Calculated properties

P substituting for Al at the Σ7 (321)[-111] symmetric tilt grain boundary in CsCl-type RuAl, 1.0 solute atoms per nm²
functional: RPBE
remark: not checked against measurements
segregation energy from the same sort of site in bulk RuAl (negative if bound) (most stable site): -0.57 eV